diamond-cubic Ge [Fd-3m], Bi on Ge's site next to P on Ge's site, at the measured lattice, charge +1, spin 1/2, about Cs symmetry, nucleus: Ge with 4 Ge at 2.43 to 2.44 Å, 3.76 Å from the atom with the most spin, mean of 2 alike / HSE06 (remark: this charge is never the stable one; rough, as it's sensitive to the k-mesh; the isotropic part lacks core polarization) / isotropic hyperfine coupling A_iso of the ⁷³Ge nucleus -9.97 MHz / ⁷³Ge axial hyperfine parameter b (defined by A∥ = a + 2b) -0.27 MHz
quartz-type GeO2, substitutional N impurity at the O site adjacent to a substitutional Al impurity at the Ge site, charge 0, spin 1, about C1 symmetry, nucleus: Ge with 3 O at 1.73 Å and 1 N at 1.88 Å, 1.88 Å from the atom with the most spin / DD-PBE0 on HSE06 geometries (remark: the isotropic part lacks core polarization) / isotropic hyperfine coupling A_iso of the ⁷³Ge nucleus 14.8 MHz / ⁷³Ge axial hyperfine parameter b (defined by A∥ = a + 2b) 0.55 MHz
alpha-Al2O3 [R-3c], substitutional La impurity at the Al site adjacent to a substitutional Ge impurity at the Al site, charge +2, spin 1/2, about C1 symmetry, nucleus: Ge with 6 O at 1.87 to 1.94 Å, part of the defect, 5.34 Å from the atom with the most spin / HSE06 (remark: the isotropic part lacks core polarization) / isotropic hyperfine coupling A_iso of the ⁷³Ge nucleus 0.17 MHz / ⁷³Ge axial hyperfine parameter b (defined by A∥ = a + 2b) -0.02 MHz
GaN, substitutional Mn impurity at the Ga site adjacent to a substitutional Ge impurity at the Ga site, charge 0, spin 5/2, about C1 symmetry, nucleus: Ge with 4 N at 1.83 to 1.89 Å, part of the defect, 3.21 Å from the atom with the most spin / r²SCAN on HSE06 geometries (remark: the isotropic part lacks core polarization) / isotropic hyperfine coupling A_iso of the ⁷³Ge nucleus -2.25 MHz / ⁷³Ge axial hyperfine parameter b (defined by A∥ = a + 2b) -0.07 MHz